With r2SCAN+rVV10, we obtain for the (100) surface of TiMoCo2Ge2 [P-4m2] (no spin) (remark: may be polar) a surface energy per unit area of 2.88 J m-2.